First-principles data

We ran HSE06 ΔSCF on r2SCAN geometries on Zn-site Cu in zincblende ZnS (charge -1, atom: S with 3 Zn at 2.30 Å and 1 Cu at 2.31 Å, 2.3 Å from the defect) (remark: such values missed their lab check, which had only other elements) and found that its ΔEB(S 2p) relative to the perfect crystal is -0.75 eV.